First-principles data

Q: What does SOGGA give for Ta2MoCo8Ni (P3m1, no. 156)?
A: The total magnetic moment per atom is 0.49 μB per atom.

Q: What does r²SCAN give for Na2HfCl4Br2 (C2/m, no. 12)?
A: The ΔHf is -1.98 eV/atom.

Q: What does MACE-MPA-0 (machine-learned potential) give for TiFeGe (P63/mmc, no. 194)?
A: The volume per atom is 13.7 Å3/atom.

Q: What does GGA-PBEsol give for Li5RuO4 (C2/m, no. 12)?
A: The volume per atom is 10.0 Å3/atom.